First-principles data

Crystal & Case & Method & Remark & Ground-state q_Bader(Mo) [e] & Bader charge on core-ionised Mo, counting the hole's positive charge [e] \\
\hline
p(2×1)-O/Mo(110) (0.5 ML, threefold hollow) & surface Mo atom (bonded to O and 10 Mo, and to C of the adsorbate; 1.1 Å below the adsorbate-free surface's top heavy atom; one of 2 alike) beside reacted GaMe3 (split into C2H6Ga (on O) and CH3 (on Mo)), coverage 0.89 per nm² & r2SCAN on r2SCAN+rVV10 geometries & other products may be lower & 0.57 & 0.12 \\